Computed values

Compound & Symmetry & Method & Result \\
\hline
LaCrRuO6 & P-1 & r²SCAN+U & Cr–O nearest-neighbor distance 1.85 Å; Ru–O nearest-neighbor distance 1.92 Å; La–O nearest-neighbor distance 2.42 Å \\
Ni$_5$Ga$_2$Sn & I4/mmm, #139 & r2SCAN meta-GGA & Ni–Ga nearest-neighbor distance 2.44 Å; smallest nickel–nickel separation d$_{min}$ 2.63 Å; Ni–Sn nearest-neighbor distance 2.63 Å \\
W$_6$Mo$_5$Cr & P-1, #2 & r2SCAN meta-GGA & W–Cr nearest-neighbor distance 2.69 Å; Mo–Cr nearest-neighbor distance 2.70 Å; W–Mo nearest-neighbor distance 2.70 Å \\
TlBiCd2O6 & P21/c & r2SCAN meta-GGA & Bi–O nearest-neighbor distance 2.10 Å; Tl–O nearest-neighbor distance 2.17 Å; Cd–O nearest-neighbor distance 2.24 Å \\
AgAsSe & Pnma & r²SCAN+rVV10 & As–Se nearest-neighbor distance 2.37 Å; Ag–As nearest-neighbor distance 2.56 Å \\
Dy$_2$Pt$_7$In$_{16}$ & Cmmm, #65 & r2SCAN meta-GGA & Pt–In nearest-neighbor distance 2.73 Å; Dy–Pt nearest-neighbor distance 3.17 Å \\
Rb$_2$MnSnTe$_4$ & Fddd, #70 & r²SCAN+rVV10 & Sn–Te nearest-neighbor distance 2.75 Å; Mn–Te nearest-neighbor distance 2.77 Å; Rb–Te nearest-neighbor distance 3.81 Å \\
YNiGe & Pnma, #62 & r2SCAN meta-GGA & Ni–Ge nearest-neighbor distance 2.44 Å; Y–Ni nearest-neighbor distance 2.90 Å \\
Ca8RhZn2 & C2/m & r2SCAN meta-GGA & Ca–Rh nearest-neighbor distance 2.90 Å; Ca–Zn nearest-neighbor distance 3.06 Å \\
Tl5PuTe4 & C2/m & r²SCAN+rVV10 & Pu–Te nearest-neighbor distance 3.11 Å; Tl–Te nearest-neighbor distance 3.18 Å; smallest thallium–thallium separation d$_{min}$ 3.41 Å \\
monoclinic KFe(SO$_4$)F & - & r²SCAN+U & S–O nearest-neighbor distance 1.46 Å; Fe–F nearest-neighbor distance 1.96 Å; Fe–O nearest-neighbor distance 2.07 Å; K–F nearest-neighbor distance 2.61 Å; K–O nearest-neighbor distance 2.66 Å \\
ZnAu$_2$(SO$_4$)$_4$ & Fdd2, #43 & r2SCAN meta-GGA & S–O nearest-neighbor distance 1.43 Å; Au–O nearest-neighbor distance 1.98 Å; Zn–O nearest-neighbor distance 2.04 Å \\
HfTaNb$_2$C$_4$ & P2/m, #10 & r2SCAN meta-GGA & Nb–C nearest-neighbor distance 2.24 Å; Ta–C nearest-neighbor distance 2.24 Å; Hf–C nearest-neighbor distance 2.27 Å \\
Mg$_2$In$_3$Ga$_4$ & C2/c, #15 & r2SCAN meta-GGA & smallest gallium–gallium separation d$_{min}$ 2.65 Å; In–Ga nearest-neighbor distance 2.83 Å; Mg–Ga nearest-neighbor distance 2.92 Å \\
SrTeS3 & P212121 & r²SCAN+rVV10 & Te–S nearest-neighbor distance 2.39 Å; Sr–S nearest-neighbor distance 3.00 Å \\
ordered ScIn$_{0.8}$Ga$_{0.2}$ & P4/mmm, #123 & r2SCAN meta-GGA & Sc–Ga nearest-neighbor distance 2.93 Å; Sc–In nearest-neighbor distance 3.13 Å \\
FeSe2O5 & C2/c & r²SCAN+U & Se–O nearest-neighbor distance 1.66 Å; Fe–O nearest-neighbor distance 2.12 Å \\
Gd$_6$MnSi$_2$S$_{14}$ & P3, #143 & r2SCAN meta-GGA & Si–S nearest-neighbor distance 2.09 Å; Mn–S nearest-neighbor distance 2.56 Å; Gd–S nearest-neighbor distance 2.77 Å \\
C$_{12}$H$_{10}$O$_2$ & P2$_1$/c, #14 & r²SCAN+rVV10 & C–H nearest-neighbor distance 1.07 Å; smallest carbon–carbon separation d$_{min}$ 1.21 Å; C–O nearest-neighbor distance 1.35 Å \\
LiAg$_4$Cl$_5$ & P3m1, #156 & r²SCAN+rVV10 & Li–Cl nearest-neighbor distance 2.31 Å; Ag–Cl nearest-neighbor distance 2.50 Å \\
Rb$_2$TcBr$_5$Cl & I4mm, #107 & r²SCAN+rVV10 & Tc–Cl nearest-neighbor distance 2.37 Å; Tc–Br nearest-neighbor distance 2.51 Å; Rb–Br nearest-neighbor distance 3.65 Å \\
C16H18O2 & C2/c & r²SCAN+rVV10 & C–H nearest-neighbor distance 1.08 Å; C–O nearest-neighbor distance 1.36 Å; smallest carbon–carbon separation d$_{min}$ 1.38 Å \\
Eu(TeO3)Cl & Pnma & r2SCAN meta-GGA & Te–O nearest-neighbor distance 1.85 Å; Eu–O nearest-neighbor distance 2.23 Å; Eu–Cl nearest-neighbor distance 2.81 Å \\
Tl$_2$(SH)Cl & P2$_1$/m, #11 & r²SCAN+rVV10 & H–S nearest-neighbor distance 1.35 Å; Tl–Cl nearest-neighbor distance 2.93 Å; Tl–S nearest-neighbor distance 3.09 Å \\
Y3As2 & Pnma & r²SCAN+rVV10 & Y–As nearest-neighbor distance 2.85 Å \\
ordered Hf$_{0.4}$Zr$_{0.6}$ & C2/c, #15 & r2SCAN meta-GGA & Hf–Zr nearest-neighbor distance 3.15 Å \\
Mg$_2$Zn$_{17}$ & R-3m, #166 & r2SCAN meta-GGA & smallest zinc–zinc separation d$_{min}$ 2.51 Å; Mg–Zn nearest-neighbor distance 3.07 Å \\
Hf$_4$GaC$_2$Se & P-6m2, #187 & r2SCAN meta-GGA & Hf–C nearest-neighbor distance 2.28 Å; Hf–Se nearest-neighbor distance 2.75 Å; Hf–Ga nearest-neighbor distance 2.94 Å \\
Cu$_2$VO$_3$(PO$_4$) & Cm, #8 & r²SCAN+U & P–O nearest-neighbor distance 1.52 Å; V–O nearest-neighbor distance 1.67 Å; Cu–O nearest-neighbor distance 1.89 Å \\
CeFe2SiC & Cmcm & r2SCAN meta-GGA & Fe–C nearest-neighbor distance 1.86 Å; Fe–Si nearest-neighbor distance 2.41 Å; Ce–C nearest-neighbor distance 2.61 Å \\
YCoAs$_2$ & P4/nmm, #129 & r2SCAN meta-GGA & Co–As nearest-neighbor distance 2.33 Å; smallest arsenic–arsenic separation d$_{min}$ 2.78 Å; Y–As nearest-neighbor distance 2.99 Å \\
La$_8$Ir$_3$Pt$_2$ & P-1, #2 & r2SCAN meta-GGA & La–Ir nearest-neighbor distance 2.78 Å; La–Pt nearest-neighbor distance 2.92 Å \\